DFT results

In4GaAl3P8 in P-4m2
functional: DFT-PBEsol
hole mass (harmonic mean over directions): 0.231 m_e
shear modulus (Hill average): 38.57 GPa
Young's modulus (Hill average): 99.02 GPa
elastic constant C11: 136.5 GPa
elastic constant C12: 34.31 GPa

orthorhombic AgAlSTe in #24
functional: DFT-r2SCAN
hole mass (harmonic mean over directions): 0.538 m_e

Ba4Sr2Se3Te3 in P-1
functional: DFT-PBEsol
hole mass (harmonic mean over directions): 0.416 m_e
shear modulus (Hill average): 21.23 GPa
Young's modulus (Hill average): 53.43 GPa
highest zone-centre vibration of the computed cell: 132.0 cm⁻¹
energy of mixing from Ba2SeTe and Sr2SeTe in the R-3m structure: 11.02 meV/atom
Poisson's ratio (Hill average): 0.258

Bi4Se3O4 in Amm2
functional: DFT-r2SCAN
remark: doubtful
hole mass (harmonic mean over directions): 0.457 m_e

K2SCl6 in C2/m
functional: DFT-r2SCAN
remark: doubtful
hole mass (harmonic mean over directions): 1.942 m_e

rhombohedral Al3PO7 in #160
functional: r2SCAN+rVV10
hole mass (harmonic mean over directions): 2.723 m_e

orthorhombic BaZrS3 in #65
functional: DFT-PBEsol
hole mass (harmonic mean over directions): 0.475 m_e

rhombohedral LuCuO2 in #166
functional: r2SCAN+D3(BJ)-ATM
remark: doubtful
hole mass (harmonic mean over directions): 2.195 m_e

cubic TiAuAl in #216
functional: MS2
remark: doubtful
hole mass (harmonic mean over directions): 1.666 m_e

CuAgAl2O4 in P-6m2, 1 + 1 superlattice
functional: WC
remark: doubtful
hole mass (harmonic mean over directions): 7.725 m_e

cubic LiHfPtIn in #216
functional: TASK
hole mass (harmonic mean over directions): 0.506 m_e

trigonal ZrSn2O6 in #162
functional: DFT-PBEsol
remark: doubtful
hole mass (harmonic mean over directions): 1.262 m_e

rhombohedral Sr3Sc4O9 in #148
functional: r2SCAN+rVV10
hole mass (harmonic mean over directions): 1.179 m_e

monoclinic BiSbSTe2 in #8
functional: DFT (LDA)
hole mass (harmonic mean over directions): 0.254 m_e

tetragonal CsKH2Cl4 in #97
functional: r2SCAN+SOC
remark: doubtful
hole mass (harmonic mean over directions): 1.441 m_e

orthorhombic Ga2AlAs3 in #36
functional: DFT-PBEsol
hole mass (harmonic mean over directions): 0.151 m_e
shear modulus (Hill average): 40.87 GPa
Young's modulus (Hill average): 102.7 GPa
highest zone-centre vibration of the computed cell: 364.2 cm⁻¹
Poisson's ratio (Hill average): 0.256
Vickers hardness (empirical estimate): 6.171 GPa

monoclinic AlNbO4 in #14
functional: AM05
hole mass (harmonic mean over directions): 4.396 m_e

rhombohedral KYSSe in #160
functional: TPSS
hole mass (harmonic mean over directions): 0.533 m_e

hexagonal La2CSe in #194
functional: mBEEF
hole mass (harmonic mean over directions): 0.706 m_e

monoclinic Mg2PbI6 in #12
functional: optPBE-vdW
hole mass (harmonic mean over directions): 1.044 m_e

BaLaZnNbO6 in P1
functional: DFT-HSE06
remark: doubtful
hole mass (harmonic mean over directions): 0.974 m_e

Fr2YInI6 in Fm-3m
functional: DFT-r2SCAN
hole mass (harmonic mean over directions): 0.490 m_e

LuInC3N6 in R3c
functional: r2SCAN+SOC
hole mass (harmonic mean over directions): 1.304 m_e
energy of mixing from Lu2C3N6 and In2C3N6 in the R-3c structure: 7.609 meV/atom

Be2Si2N3Sb in C2
functional: optPBE-vdW
hole mass (harmonic mean over directions): 0.697 m_e

tetragonal RbAgTe in #129
functional: DFT-r2SCAN
remark: doubtful
hole mass (harmonic mean over directions): 0.443 m_e

monoclinic KMgAuSe2 in #13
functional: DFT-HSE06
hole mass (harmonic mean over directions): 0.877 m_e

tetragonal YHfTaO6 in #102
functional: r2SCAN+D3(BJ)-ATM
hole mass (harmonic mean over directions): 2.358 m_e

In2Sc3N5 in R3m
functional: optPBE-vdW
hole mass (harmonic mean over directions): 0.797 m_e

Li2GeSeTe in P21/m
functional: DFT-PBEsol
hole mass (harmonic mean over directions): 0.534 m_e
shear modulus (Hill average): 13.34 GPa
Young's modulus (Hill average): 33.99 GPa
Poisson's ratio (Hill average): 0.274
longitudinal speed of sound in a polycrystal: 3.138 km/s

rhombohedral CaMn3O6 in #146
functional: DFT (LDA)
hole mass (harmonic mean over directions): 3.432 m_e
largest spin moment on one atom: 4.464 μB

rhombohedral MgSnS3 in #148
functional: DFT (LDA)
hole mass (harmonic mean over directions): 0.768 m_e

trigonal SrH2CdO2Cl2 in #156
functional: mBEEF
remark: doubtful
hole mass (harmonic mean over directions): 3.375 m_e